{"compound": "TaNbCo2Si2", "space_group": "P-4m2, no. 115", "system": "ε_biax = -1.5% in the (001) plane", "method": "DFT (PBEsol)", "remark": "without LO-TO splitting", "highest Γ-point phonon frequency [cm⁻¹]": 377}
{"compound": "Mg3Te2S", "space_group": "Cc, no. 9", "system": "external pressure of 1.5 GPa", "method": "r2SCAN meta-GGA", "static dielectric constant": 7.1}
{"compound": "Sc4P3S", "space_group": "Cmmm, no. 65", "method": "DFT (PBEsol)", "lowest zone-centre optic mode frequency (negative when imaginary) [cm⁻¹]": 147.8}
{"compound": "Sr2Ag2Al", "space_group": "Immm, no. 71", "method": "PET-OMAD-S (machine-learned potential)", "formation enthalpy [eV per atom]": -0.27}
{"compound": "Ta2V4CN2", "space_group": "C2", "method": "SevenNet-0 (machine-learned potential)", "polycrystalline shear modulus in the Voigt-Reuss-Hill approximation [GPa]": 65.69, "Young's modulus (Voigt–Reuss–Hill average) [GPa]": 179.7, "Poisson's ratio (Hill)": 0.368, "aggregate compressional wave velocity VP [km s⁻¹]": 5.781, "vt (polycrystal) [km s⁻¹]": 2.643, "Debye temperature (elastic) [K]": 388.6}
{"compound": "Mg2Zn2STe3", "space_group": "Pm, no. 6", "method": "DFT (PBEsol)", "lowest zone-centre optic mode frequency (negative when imaginary) [cm⁻¹]": 34.24}
{"compound": "Cs3TeO4F", "space_group": "P-43m, no. 215", "method": "r2SCAN meta-GGA", "lowest zone-centre optic mode frequency (negative when imaginary) [cm⁻¹]": 23.33, "orientationally averaged electronic relative permittivity εr,∞": 2.458, "static refractive index n(0) averaged over directions": 1.568, "optical birefringence (extraordinary minus ordinary)": 0.000}
{"compound": "Sr7CaN4", "space_group": "R3m, no. 160", "method": "r2SCAN meta-GGA", "cell volume per atom [Å3/atom]": 29.0}
{"compound": "zinc-blende ZnSe", "space_group": "F-43m", "system": "+2.25% uniaxial strain along [110], other dimensions held", "method": "CHGNet 0.3.0 (machine-learned potential)", "strain energy Es [meV atom⁻¹]": 2.567, "uniaxial normal stress (compression negative) [GPa]": 1.532}
{"compound": "CoPdAgIn", "space_group": "Pmmm, no. 47", "method": "HSE06 hybrid DFT", "formation enthalpy [eV per atom]": -0.30}
{"compound": "Ti5Mn3Ge4", "space_group": "C2/m, no. 12", "method": "PET-OMat-S (machine-learned potential)", "Debye temperature (elastic) [K]": 438.8}
{"compound": "Cu2Al2SeSTe2", "space_group": "C2", "system": "+3% uniaxial strain along [010], other dimensions held", "method": "HSE06 hybrid DFT", "computed minimum vertical band gap [eV]": 1.771}